crystal; space group; case; method; remark; result
amorphous In-Ga-Zn-O (In:Ga:Zn = 5:1:3); -; O atom (bonded to 3 In and 1 Ga at 1.86 to 2.44 Å), defect-free quenched configuration #2; HSE06 on r2SCAN geometries; "such values missed their lab check; a learned potential made the glass; the sign means little, as η is near 1"; ¹⁷O quadrupole coupling constant (C_Q) 3.22 MHz
gas-phase dissociation Sb(vinyl)3⁺ (rearranged) → Sb(vinyl)2⁺ + C2H3; -; -; ωB97M-V//ωB97X-D3(BJ); not checked against measurements; energy of dissociation at 0 K 3.23 eV
CCCCC* on Si-terminated C54-TiSi2(111); -; -; rev-vdW-DF2; -; "net QTAIM charge on the adsorbate -5.42 e; adsorption-induced work function change at a coverage of one adsorbate per 1.36 nm² 0.13 eV; highest harmonic wavenumber of the adsorbate 1188 cm^-1"
monoclinic IGZO; P2/m; silicon–vacancy defect pair (Si_Ga–V_O), row-ordered Ga/Zn, charge state +1, C1 symmetry (close to Cs); RPBE at r2SCAN's lattice; -; average Si–O bond length over 4 bonds to the defect Si 1.650 Å
alpha-alumina; -; substitutional iridium impurity at the aluminum site (Ir_Al), net spin moment: 1 μB for charge +1, 0 μB for charge 0; HSE06; -; "charge-state transition level (0/1+) referenced to the VBM 2.38 eV; charge-state transition level (0/1+) under the CBM 5.73 eV"
amorphous In-Ga-Zn-O (In:Ga:Zn = 4:2:3); -; "In atom (bonded to 5 O; to 6 O without the defect; 2.30 Å from the defect) at an O vacancy holding one H (charge +1; as H on metal; the missing O was bonded to 2 In and 1 Ga; nearest metals Ga at 1.7 Å, In at 2.2 Å, In at 2.3 Å, Zn at 2.7 Å and Zn at 3.5 Å)"; r2SCAN; "not checked against measurements; a learned potential made the glass; without the cell's charged background, about 0.2 eV higher per unit of positive charge; with the core hole its sign may differ"; "initial-state contribution to the In 1s binding energy shift from the average over In atoms in the defect-free film 0.12 eV; initial-state indium 1s core-electron binding energy minus that of the same atom without the defect 0.35 eV"
hydroxylated bixbyite In2O3(111) with a bridging OH coverage of 3.4 per nm², in which 1.1 OH per nm² have been replaced by Br; -; 1.78 nm² supercell; r2SCAN+rVV10; from a provisional projection; "⟨ICOHP⟩ of intact In–O back bonds, before modification, surface In sites taking up 1 added Br -3.42 eV; mean ICOHP of the intact In–O back bonds after modification, for surface In bonded to 1 added Br -3.52 eV"
reaction Ru(cymene)(chd)* → Ru(cyclo[C(CH(CH3)2)CHCHC(CH2)CHCH])(chd)* + H* on Ru(0001) precovered with 10.1 H per nm²; -; 1.59 nm² cell, chd: 1,3-cyclohexadiene, cymene: p-cymene; harmonic transition-state theory on rev-vdW-DF2; "this method missed its lab check on clean surfaces' barriers; the search may have missed a lower arrangement of the layer; any barrier to entering the layer is left out; may be too fast, as any rise to the separated fragments isn't counted"; log₁₀ of the reaction probability per gas-surface collision at 300 °C, without blocking by the layer 0.0
amorphous In-Ga-Zn-O (In:Ga:Zn = 2:1:1); -; O atom (bonded to 3 In and 1 Zn at 1.97 to 2.37 Å), defect-free quenched configuration #3; LAK on r2SCAN geometries; "such values missed their lab check; a learned potential made the glass"; ¹⁷O quadrupole coupling constant (C_Q) 2.23 MHz
o-ZrO2 (Pca2₁, polar); -; pinned to the (111) surface mesh of the polar phase at +2% biaxial strain, own lowest-energy film orientation; r2SCAN; not checked against measurements; "shortest lattice parameter of the pseudocubic cell 5.112 Å; middle pseudocubic lattice parameter 5.128 Å; length of the longest pseudocubic cell edge 5.337 Å"
the gas-phase dissociation BF(NH2) → B(NH2) + F; -; -; CCSD(T)//ωB97X-D3(BJ); not checked against measurements; bond cleavage energy at 0 K 5.47 eV
non-crystalline Si3N4 with 4.3 surface NH2 and 4.3 surface NH per square nanometer; -; "reaction [CO2]H* + RuO4 → [CO2]ORuO2(OH)* at a full inhibitor layer of HCOOH (bound by HCOOH + NH2* → CHO2* + NH3; 4.3 per nm²), in-plane cell area 1.16 nm², pressure of the gas 10 Pa"; transition-state theory on HSE06-D3(BJ)//r2SCAN+rVV10; "not checked against measurements; its edge-sharing tetrahedra may be unusually reactive; one patch of a glass that a learned potential made; the slab has a lower form; with estimated vibrations"; "base-10 logarithm of the per-site net rate in s⁻¹ at 150 °C, assuming no competing reactions -3.4; base-10 logarithm of the per-site net rate in s⁻¹ at 250 °C, assuming no competing reactions -2.9; base-10 logarithm of the per-site net rate in s⁻¹ at 350 °C, assuming no competing reactions -2.4"
Fe_3 cluster on the clean TiN(100) surface; -; most stable flat-lying geometry; r2SCAN+rVV10; -; "shortest Fe-Fe distance in the cluster 2.28 Å; shortest bond length to surface N 1.84 Å; total Bader charge of the cluster 0.20 e; net spin magnetisation of the cluster by Hirshfeld partitioning 9.4 Bohr magnetons; E_adh (vs. isolated cluster at its as-adsorbed geometry, positive if bound) 5.56 eV"
gas-phase reaction SnH3(SiMe3) → SnH2 + SiHMe3; -; -; PBE0-D3(BJ); not checked against measurements; "298 K reaction enthalpy 109.4 kJ/mol; entropy of reaction, ΔS_rxn (T = 298 K, P = 1 bar) 146 J/(mol K)"
a free-standing (001) film of 6 cation layers cut from β (C2/m) Ga2O3; -; indexed on a 12.2 × 3.0 × 5.8 Å cell, 2×1 cell, with 4 HF taken up on each face per 37 Å² cell; r2SCAN+rVV10; not checked against measurements; "specific surface energy (mean of both faces, relative to the crystal and free HF at 0 K) -0.89 J/m²; energy relative to the bulk β (C2/m) phase and free HF at 0 K -172.3 meV per cation; average adsorption energy E_ads per HF molecule, referenced to the clean slab (negative if favourable) -1.604 eV"
wurtzite zinc oxide; -; fluorine–vacancy defect pair (F_O–V_Zn), charge 0, spin 1/2, about C1 symmetry, nucleus: Zn with 4 O at 1.93 to 2.01 Å, 2.01 Å from the atom with the most spin; PBEsol on HSE06 geometries; the isotropic part lacks core polarization; "a_iso(⁶⁷Zn) -12.7 MHz; Zn-67 anisotropic HFCC A_dip (A∥ = A_iso + 2A_dip) 2.46 MHz"
HfZrO4; Pc; interstitial O next to interstitial O, polar orthorhombic phase, Hf and Zr in alternate (001) planes, charge +1, spin 1/2, about C1 symmetry, nucleus: O with 1 O at 1.43 Å, 2 Hf at 2.08 to 2.15 Å and 1 Zr at 2.74 Å, part of the defect, 3.2 Å from the atom with the most spin; HSE06; this charge is never the stable one; "¹⁷O isotropic hyperfine coupling constant -4.00 MHz; anisotropic part b of the ¹⁷O hyperfine interaction (A∥ = a_iso + 2b) -5.39 MHz; nuclear quadrupole coupling constant of ¹⁷O -17.3 MHz; EFG asymmetry parameter η 0.22; Voronoi spin population of the atom 0.027 electrons; l = 0 projected spin population in the atom's PAW sphere 0.001 electrons"
rutile TiO2 with 2 Al_Ti and 1 V_O per 16-f.u. cell; -; film orientation: (101), in-plane lattice: clamped to RuO2, space group: P1, configuration: lowest in energy found, axes: ideal rutile cell; r2SCAN+rVV10; "not checked against measurements; the rutile cell can't hold a distortion that may lower it; for one orientation of the dopants; the cell is polar, so this may be a frozen ferroelectric's response; undoped rutile TiO2 comes out much too soft; includes local shifts around the defects"; polarization P from ionic displacements and formal charges 7.7 μC/cm²
Cu(111) under 3% of biaxial tension; -; -; r2SCAN+rVV10; -; d-band centre of top-layer Cu with respect to E_F -2.52 eV
BaTiO3 perovskite; -; (001) epilayer, +2% equibiaxial strain, Amm2, pseudocubic axes chosen so that a ≤ b; r2SCAN+rVV10; "not checked against measurements; the cell is polar, so this may be a frozen ferroelectric's response"; polarization P from ionic displacements and formal charges 28.6 μC/cm²
vacancy-compensated Gd-doped Pca2₁ ZrO2, Gd on 12.5% of cation sites and vacancies on 3.12% of O sites; -; unstressed, one Zr28Gd4O62 special quasi-random structure, single-domain, long axis labelled 1, positive 3 along the polarization relative to the fluorite parent phase; HSE06; "not checked against measurements; a more distorted form of the stress-free polar phase is lower"; "elastic modulus C44 71 GPa; elastic modulus C55 61 GPa; elastic modulus C66 95 GPa"
Br-loss channel forming CdBr⁻ in DEA to gaseous CdBr2; -; -; PBE0-D3(BJ)//ωB97X-D3(BJ); not checked against measurements; reaction threshold energy from thermochemistry at 0 K 1.10 eV
a free-standing (001) film of 6 cation layers cut from brookite (Pbca) TiO2; -; indexed on a 9.2 × 5.4 × 5.1 Å cell, with 2 × (O replaced by NH) on each face per 50 Å² cell; one-shot HSE06 on r2SCAN+rVV10 orbitals and geometries; "not checked against measurements; sensitive to the arrangement of H; one-shot gaps come out too wide in this compound; the k-mesh can miss a band edge"; "electron affinity averaged over both surfaces 3.17 eV; theoretical energy gap (counting any surface states) 4.27 eV"
diffusion of the Si self-interstitial along the Σ5 (310)[001] symmetric tilt grain boundary in fluorite NiSi2; -; -; r2SCAN; "not checked against measurements; the defect's lowest form includes an antisite, and might come apart"; point-defect segregation energy from bulk NiSi2 (negative if exothermic) -3.39 eV
Cl-loss channel forming NH⁻ in DEA to gaseous NHCl; -; -; B2GP-PLYP-D3(BJ)//ωB97X-D3(BJ); not checked against measurements; reaction threshold energy from thermochemistry at 0 K 2.28 eV
gaseous Al(iPr)Cl⁻; -; anion of: chloro(isopropyl)aluminium; ωB97M-V//ωB97X-D3(BJ); -; spin degeneracy of the electronic ground state 1
Ti on W's site beside O on Se's site in free-standing monolayer 2H-WSe2; -; -; rev-vdW-DF2; -; charge state with the lowest formation energy at midgap E_F -1 e
a 5-atom Ir cluster on bare RuO2(110); -; unreacted with the surface; r2SCAN+rVV10; "this method missed its lab check; the slab's magnetism may be an artefact"; energy of the heaped or upright form less the flat-lying form -0.98 eV
La on the Zr sublattice at the 180° domain boundary on (010) in polar orthorhombic ZrO2 (Pca2_1, No. 29); -; defect of charge -1 at (0, 0, 0) in paraelectric parent coordinates, one per 54 Å² of wall, tetragonal pattern unreversed, polar layers unshifted; HSE06 on r2SCAN+rVV10 geometries; "not checked against measurements; uncorrected for its images' field, which can attract the wall"; absolute energy difference between the two domains 0.000 eV
amorphous HfO2 with 6.7 OH per 100 Å² of surface; -; reaction OH* + SiMe3(NHSiMe3) → hmds* + H2O (SiMe3(NHSiMe3) = hexamethyldisilazane), surface cell area 1.19 nm²; r2SCAN+rVV10; one patch of a glass that a learned potential made; Hf–N bond length of the newly formed bond in the product 2.11 Å
cubic magnesium oxide; Fm-3m; O recoil, one 27.1 eV recoil event along [-0.73 -0.14 -1] in a 184-atom cell at 0 K, 6-fold coordinated by Mg, launched 37° from the vector to a bonded neighbour, initial line of flight passing 0.6 Å from the O atom 2.9 Å ahead; r2SCAN molecular dynamics; -; "elapsed time t at peak PE 50.6 fs; recoil atom displacement at peak potential energy 3.41 Å; Mg–Mg distance of closest approach in the simulation cell 2.28 Å; d_min(Mg–O) reached in the cell 1.42 Å; O–O distance of closest approach in the simulation cell 1.25 Å"
vacancy-compensated Ca-doped Pca2₁ ZrO2, Ca on 3.12% of cation sites and vacancies on 1.56% of O sites; -; (001)-oriented film at -2% biaxial strain, single Zr31CaO63 special quasirandom structure; r2SCAN+rVV10; -; "average Born effective charge of Ca 2.57 e; average Born effective charge of Zr 5.35 e; average Born effective charge of O -2.67 e"